Simulation summary

Within rVV10, VClBr3 [Pmn21] (at 1 GPa) is found to have a magnetic moment of 0.20 μB/atom.